DFT results

ZrSnSe$_4$ in P2$_1$/m, 2D form, 2 layers by HSE06+D3 → theoretical energy band gap 1.36 eV
LiLa$_2$AuO$_2$Se$_2$ in P-4m2, neutral gold monovacancy, 32-atom cell, from the pure elements by r2SCAN → defect formation enthalpy ΔH$_f$ 0.16 eV
SrZn4Si3 in P4/mmm, Zr substituting for Sr, 1 in 4 by r2SCAN → a 4.291 Å, unit-cell edge length c 7.657 Å, mean dopant–neighbour distance over the 16 closest atoms 3.210 Å, relative change in volume per atom -2.502 %
Ba$_2$N(10-11) surface in R-3m, 6.7 Å film by SOGGA → E$_{surf}$ 0.29 J/m²
La2CrAl3 in P63/mmc by PBEsol → density of states within about 0.4 eV of the Fermi energy 0.719 states/eV per atom, DOS spin polarization near E$_F$ -14.12 %, highest spin moment of any atom 2.815 μ_B
Sr$_2$CuCrO$_3$S(100) surface in P4/nmm, 9.7 Å film by PBEsol → electron affinity (EA) 2.46 eV
CrB-type NiB, selenium-on-boron substitution, 1 in 12 by optB88-vdW (remark: doubtful: it includes the strain energy of another functional's geometry) → energy of substitution 4.34 eV
luzonite Cu$_3$AsS$_4$, palladium-on-arsenic substitution, 1 in 4 by WC → density of states within about 0.4 eV of the Fermi energy 0.352 states/eV per atom
InAl$_3$P$_3$Sb in R3m by optPBE-vdW → theoretical widest gap in the density of states around E$_F$ 0.516 eV, theoretical energy of the lowest unoccupied state relative to the highest occupied state 0.516 eV
Rb$_2$Li$_2$ZrTe$_4$ in C2, neutral lithium antisite on the zirconium site, 36-atom cell, from the pure elements by PBEsol → defect formation enthalpy ΔH$_f$ 2.39 eV
CaPd$_2$Zn$_2$ in P4/mbm, indium-on-palladium substitution, 1 in 12 by r²SCAN+SOC → density of states within about 0.4 eV of the Fermi energy 0.344 states/eV per atom
V$_5$S$_8$ in C2/m, fluorine-on-sulfur substitution (site 2 of 3), 1 in 16 by r2SCAN → net magnetic moment of the simulation cell (spin only) 19 μ_B, highest spin moment of any atom 1.958 μ_B
CmAs, (001) film, about 12 Å thick, with Sn for the outermost Cm by HSE06 → density of states within about 0.2 eV of the Fermi energy 0.177 states/eV per atom, DOS spin polarization near E$_F$ 27.66 %, highest spin moment of any atom 6.810 μ_B
Rb$_2$ZnAsH in P2$_1$/m, neutral hydrogen monovacancy, 30-atom cell, from the pure elements by r²SCAN+D4 → defect formation enthalpy ΔH$_f$ 1.07 eV
ZnBi$_2$MnO$_6$ in R3, neutral oxygen self-interstitial, 30-atom cell, from the pure elements by HSE06 → defect formation enthalpy ΔH$_f$ 1.32 eV
HfPd$_{14}$Ag in P4/mmm, neutral palladium monovacancy (site 3 of 5), 32-atom cell, from the pure elements by PBEsol → defect formation enthalpy ΔH$_f$ 1.64 eV
Pt$_2$AgTe$_3$(0001) surface in P-3m1, 15.5 Å film by r²SCAN+SOC → theoretical energy band gap 0.00 eV
La7In in Fm-3m, neutral In-on-La antisite (next to 2 In and 10 La), 32-atom cell, La-rich by mBEEF (remark: doubtful: it includes the strain energy of another functional's geometry) → defect formation enthalpy ΔH$_f$ 0.50 eV
CsTiSeS$_2$ in P-1 by r²SCAN+D3(BJ)-ATM+SOC → hole effective mass m$_h$* harmonically averaged over directions 1.357 m₀
Sr2FeAuO6 in R-3 by r2SCAN (remark: not the ground state) → a 5.626 Å, unit-cell edge length c 13.46 Å, mass per unit volume 7.074 g/cm^3, average nearest-neighbour interatomic distance 2.087 Å, shortest nearest-neighbor distance 1.975 Å
HfZrMoIr in F-43m by PBEsol → elastic stiffness constant C$_{44}$ 76.11 GPa, ν$_H$ 0.307, polycrystalline longitudinal sound velocity 4.868 km/s, speed of sound (shear waves, polycrystal) 2.568 km/s, θ$_D$ from the mean sound velocity 330.8 K
Ru$_4$CuAl$_5$ in P4/mmm by PBEsol → elastic stiffness constant C$_{33}$ 320.9 GPa, elastic stiffness constant C$_{44}$ 117.7 GPa, ν$_H$ 0.273, polycrystalline longitudinal sound velocity 6.635 km/s, speed of sound (shear waves, polycrystal) 3.708 km/s, θ$_D$ from the mean sound velocity 520.8 K
YRhH$_6$ in R-3m, hafnium-on-yttrium substitution, 1 in 8 by HSE06 → theoretical widest gap in the density of states around E$_F$ 1.478 eV, theoretical energy of the lowest unoccupied state relative to the highest occupied state 0.000 eV
Li$_4$ZnN$_2$ in R-3m by PBEsol → formation energy per atom -0.45 eV atom⁻¹